DFT results

- amorphous Si<sub>3</sub>N<sub>4</sub> film surface with NH<sub>2</sub> and NH site densities of 4.3 and 4.3 nm⁻², respectively, reaction [C2H4S2]H* + Ru(EtCp)2 → [C2H4S2]Ru(EtCp)* + EtCpH (Ru(EtCp)2 = bis(ethylcyclopentadienyl)ruthenium) at a full inhibitor layer of 1,2-ethanedithiol (bound by ethanedithiol + NH2* → C2H5S2* + NH3; 3.4 per nm²), in-plane cell area 1.16 nm²: ωB97M-V//r2SCAN+rVV10 (remark: not checked against measurements; crowded by its periodic images; its edge-sharing tetrahedra may be unusually reactive; one patch of a glass that a learned potential made; the reference layer relaxed to a lower form; the slab has a lower form) activation energy from the adsorbed state 2.19 eV
- non-crystalline HfO<sub>2</sub> with 6.7 surface OH groups per square nanometer, reaction C8H11O3Si* + H* → C8H12O3Si at a full inhibitor layer of trimethoxy(phenyl)silane (bound by SiPh(OMe)3 + H* → SiC8H11O2* + CH4O; 2.5 per nm²), in-plane cell area 1.19 nm²: transition-state theory on rev-vdW-DF2//r2SCAN+rVV10 (remark: r2SCAN+rVV10 missed its lab check on layers' densities and losses; one patch of a glass that a learned potential made; with estimated vibrations) activation energy from the local Arrhenius slope for gaseous product desorption at 250 °C 1.06 eV, base-10 logarithm of the product desorption rate constant in s⁻¹ at 250 °C 10.1
- non-crystalline SiO<sub>2</sub> with 4.1 surface OH groups per square nanometer, reaction O-[C3H9Si]* + Mn(iPr-amd)2 → O-Mn(iPr-amd)* + [C3H9Si]iPr-amd (Mn(iPr-amd)2 = bis(N,N'-diisopropylacetamidinato)manganese) at a full inhibitor layer of (dimethylamino)trimethylsilane (bound by SiMe3(NMe2) + H* → SiC3H9* + C2H7N; 2.8 per nm²), less one molecule per cell,, 1.45 nm² supercell, gas pressure 10 Pa: transition-state theory on optB88-vdW//r2SCAN+rVV10 (remark: not checked against measurements; a higher saddle may lie on the way; an unconfirmed saddle; crowded by its periodic images; one patch of a glass that a learned potential made; the slab has a lower form; with estimated vibrations) base-10 logarithm of the per-site net rate in s⁻¹ at 150 °C, assuming no competing reactions -26.1, base-10 logarithm of the per-site net rate in s⁻¹ at 250 °C, assuming no competing reactions -22.3, base-10 logarithm of the per-site net rate in s⁻¹ at 350 °C, assuming no competing reactions -19.6
- clean Ru(0001), reaction [C8H17S]* + RuO4 → [C8H17S]ORuO3* at a full inhibitor layer of 1-octanethiol (bound by OctSH → C8H17S* + ½ H2; 5.7 per nm²), in-plane cell area 1.57 nm²: rev-vdW-DF2//r2SCAN+rVV10 (remark: not checked against measurements; the top may be a constrained point on the way into the layer) E<sub>TS</sub> − E(separated reactants) 0.64 eV
- bare cubic TaN(100), distorted, reaction [C2H5O]* + HfCl4 → Cl* + [C2H5O]HfCl3 at a full inhibitor layer of ethanol (bound by EtOH → C2H5O* + ½ H2; 7.8 per nm²), less one molecule per cell,, in-plane cell area 1.54 nm²: r2SCAN+rVV10 (remark: not checked against measurements; a higher saddle may lie on the way; an unconfirmed saddle; the ideal slab's distortion is peculiar to this cell) E<sub>TS</sub> − E(separated reactants) 2.06 eV
- bare C54 TiSi<sub>2</sub>(001) surface, reaction MoCl5 → MoCl4* + Cl* at a full inhibitor layer of ethanol (bound by EtOH → C2H5O* + H*; 5.1 per nm²), less one molecule per cell,, 1.57 nm² supercell, gas pressure 10 Pa: transition-state theory on rev-vdW-DF2//r2SCAN+rVV10 (remark: not checked against measurements; from a constrained structure, not a true saddle; the inhibitors move aside, over an unknown barrier; the slab has a lower form; the top may be a constrained point on the way into the layer; with estimated vibrations) base-10 logarithm of the per-site net rate in s⁻¹ at 250 °C, assuming no competing reactions 0.0, base-10 logarithm of the per-site net rate in s⁻¹ at 400 °C, assuming no competing reactions 2.6, base-10 logarithm of the per-site net rate in s⁻¹ at 550 °C, assuming no competing reactions 1.9
- clean Mo(110), reaction MoCl5 → MoCl4* + Cl* at a full inhibitor layer of (dimethylamino)dimethyl(octyl)silane (bound by SiMe2(nOct)(NMe2) → SiC12H28N* + ½ H2; 2.6 per nm²), in-plane cell area 1.54 nm²: r2SCAN+rVV10 (remark: not checked against measurements; from a constrained structure, not a true saddle) E<sub>TS</sub> − E(separated reactants) -1.17 eV
- bare WC(0001) with W termination, reaction Ru(tmm)(CO)3 → Ru(tmm)(CO)2* + CO* (Ru(tmm)(CO)3 = tricarbonyl(trimethylenemethane)ruthenium), in-plane cell area 0.88 nm²: r2SCAN+rVV10 d<sub>TS</sub>(Ru–C) of the bond cleaved in the reaction 2.65 Å, lower bound on the imaginary frequency of the transition state 53 cm^-1
- H/Ge(100)-(2×1) (1 H per dimer atom) vs a-SiO<sub>2</sub> (OH density 4.1 nm⁻²), initial uptake of tricarbonyl(trimethylenemethane)ruthenium with no inhibitor, precursor supplied at 10 Pa: transition-state theory on optB88-vdW//r2SCAN+rVV10 (no better than guessing on published processes) (remark: r2SCAN+rVV10 missed its lab check on sticking probabilities; first steps on ideal surfaces, not a film's selectivity; one patch of a glass that a learned potential made; the reference surface relaxed to a lower form; the slab has a lower form; this approach missed its lab check on selectivity) log10 of the ratio of the uptake rate on H-terminated Ge to that on SiO<sub>2</sub> at 150 °C -8.5
- Cu(100), with half a layer of Cl in fourfold hollows (c(2×2)), reaction Cl* + MoO2Cl2 → MoO2Cl3* (bound by one of its O in the place of that Cl), 1.01 nm² cell: r2SCAN+rVV10 (remark: the saddle may be that of another motion) d<sub>TS</sub>(Mo–Cl) of the bond formed in the reaction 2.35 Å, d<sub>TS</sub>(O–Cu) of the bond formed in the reaction 2.04 Å, smallest of the 4 scissile chlorine–copper bond distances at the transition state 3.46 Å, longest of the 4 scissile Cl–Cu bond lengths in the TS geometry 4.56 Å, lower bound on the imaginary frequency of the transition state 20 cm^-1
- a-Al<sub>2</sub>O<sub>3</sub> surface covered with fluorine at 7.2 atoms/nm², tetrakis(ethylmethylamido)hafnium adsorbed, in-plane cell area 2.22 nm²: transition-state theory on HSE06-D3(BJ)//r2SCAN+rVV10 (remark: not checked against measurements; includes a rearrangement of the surface; one patch of a glass that a learned potential made; the slab has a lower form) Arrhenius parameter E<sub>a</sub> of molecular desorption at 250 °C 2.79 eV, log10 of the rate constant for non-dissociative desorption in s⁻¹ at 150 °C -8.9, log10 of the rate constant for non-dissociative desorption in s⁻¹ at 250 °C -2.5, log10 of the rate constant for non-dissociative desorption in s⁻¹ at 350 °C 1.7, log10 of the rate constant for non-dissociative desorption in s⁻¹ at 450 °C 4.8
- Si0.5Ge0.5(100), with OH on each dimer's Si and H on its Ge, on alternate sides of the row, MoCl5 adsorbed on a full inhibitor layer of (dimethylamino)trimethylsilane (bound by SiMe3(NMe2) + H* → SiC3H9* + C2H7N; 3.3 per nm²), less one molecule per cell,, 1.22 nm² cell: optB88-vdW//r2SCAN+rVV10 (remark: not checked against measurements; an electron may have moved between the precursor and the surface; one random arrangement of the alloy) adsorption energy for molecular (undissociated) adsorption, negative if favourable -1.31 eV